{"formula": "clean β-Si3N4(0001) slab", "case": "surface N atom (bonded to H and 2 Si; 0.3 Å below the adsorbate-free surface's top heavy atom) beside reacted iPrOH (split into C3H7O (on Si) and H (on N)), coverage 0.67 per nm²", "xc": "r2SCAN ΔSCF on r2SCAN+rVV10 geometries", "remark": "its lab check passed, but had no case like this; the surface is metastable, as it has a lower form; other products may be lower", "core-level N 1s binding energy (from the vacuum level of the adsorbate-free surface, calibrated to one measured line) [eV]": 403.41, "core-level N 1s binding-energy shift (relative to the substrate's own line) [eV]": 0.77, "initial-state part of the N 1s shift (relative to the substrate's own line) [eV]": 0.21, "final-state (screening) part of the N 1s shift (relative to the substrate's own line) [eV]": 0.56}